{"formula": "amorphous Ga-Zn-O with Ga:Zn = 5:1", "case": "Ga atom (bonded to 4 O at 1.80 to 1.87 Å), melt-quench model no. 6, without defects", "xc": "DFT (r2SCAN)", "remark": "such values missed their lab check; a learned potential made the glass", "C_Q(⁷¹Ga) [MHz]": -15.7, "quadrupolar asymmetry parameter η_Q": 0.84}
{"formula": "amorphous In-Ga-Zn oxide (In:Ga:Zn = 3:2:1)", "case": "Ga atom (bonded to 5 O; 2.56 Å from the defect) at an O vacancy with two H 2.1 and 4.1 Å away (charge +2; as one H on metal and a hydroxyl; the missing O was bonded to 1 In and 2 Ga; the metals nearest to the vacant site are Ga at 2.4 Å, In at 2.5 Å, Ga at 2.6 Å, In at 3.2 Å and In at 3.3 Å)", "xc": "DFT (r2SCAN)", "remark": "such values missed their lab check; a learned potential made the glass", "C_Q(⁷¹Ga) [MHz]": 11.6, "quadrupolar asymmetry parameter η_Q": 0.67}
{"formula": "In-Ga-Zn oxide (amorphous, 2:1:1 metal atomic ratio)", "case": "Ga atom (neighbours O at 1.82, 1.83 and 1.93 Å; H at 1.57 Å; nearest metal In at 3.13 Å; 1.57 Å from the defect) at an O vacancy holding one H (charge -1; as H on metal; the missing O was bonded to 1 In and 2 Ga; nearest metals Ga at 1.9 Å, Ga at 2.0 Å, In at 2.3 Å, In at 3.0 Å and Zn at 3.5 Å)", "xc": "HSE06 on r2SCAN geometries", "remark": "such values missed their lab check; a learned potential made the glass; it may ionize in a larger cell; metals trap two of the electrons, and in HSE06 such forms are almost never as stable as charge +1", "C_Q(⁷¹Ga) [MHz]": 22.0, "quadrupolar asymmetry parameter η_Q": 0.26}
{"formula": "In-Ga-Zn oxide (amorphous, 1:4:1 metal atomic ratio)", "case": "Ga atom (bonded to 4 O at 1.82 to 1.88 Å) (the lower in coupling of 2 such), melt-quench model no. 8, without defects", "xc": "DFT (r2SCAN)", "remark": "such values missed their lab check; a learned potential made the glass", "C_Q(⁷¹Ga) [MHz]": 11.4, "quadrupolar asymmetry parameter η_Q": 0.81}
{"formula": "amorphous Ga-Zn-O with Ga:Zn = 2:1", "case": "Ga atom (bonded to 4 O; 3.74 Å from the defect) at interstitial H (charge -1; as a hydroxyl; nearest metals Ga at 2.4 Å, Zn at 2.7 Å, Ga at 2.8 Å, Ga at 3.0 Å and Ga at 3.0 Å)", "xc": "DFT (r2SCAN)", "remark": "such values missed their lab check; a learned potential made the glass; metals trap two of the electrons", "C_Q(⁷¹Ga) [MHz]": 17.8, "quadrupolar asymmetry parameter η_Q": 0.28}
{"formula": "amorphous Ga-Zn-O with Ga:Zn = 1:2", "case": "Ga atom (neighbours O at 1.82, 1.85 and 1.89 Å; H at 1.55 Å; nearest metal Zn at 2.97 Å; 1.55 Å from the defect) at an O vacancy holding two H (charge 0; as two H on metals; the missing O was bonded to 2 Ga and 1 Zn; nearest metals Zn at 1.7 Å, Ga at 2.3 Å, Ga at 2.3 Å, Zn at 3.4 Å and Ga at 3.4 Å)", "xc": "LAK on r2SCAN geometries", "remark": "such values missed their lab check; a learned potential made the glass", "C_Q(⁷¹Ga) [MHz]": -18.1, "quadrupolar asymmetry parameter η_Q": 0.67}
{"formula": "In-Ga-Zn oxide (amorphous, 1:2:1 metal atomic ratio)", "case": "Ga atom (bonded to 4 O; 2.92 Å from the defect) at interstitial H (charge +1; as a hydroxyl; nearest metals Zn at 2.3 Å, In at 2.4 Å, Ga at 2.6 Å, In at 2.6 Å and Ga at 2.8 Å)", "xc": "HSE06 on r2SCAN geometries", "remark": "such values missed their lab check; a learned potential made the glass", "C_Q(⁷¹Ga) [MHz]": 15.0}
{"formula": "In-Ga-Zn oxide (amorphous, 2:3:1 metal atomic ratio)", "case": "Ga atom (bonded to 4 O at 1.82 to 1.90 Å), melt-quench model no. 3, without defects", "xc": "DFT (r2SCAN)", "remark": "such values missed their lab check; a learned potential made the glass; the sign means little, as η is near 1", "C_Q(⁷¹Ga) [MHz]": 12.7, "quadrupolar asymmetry parameter η_Q": 0.98}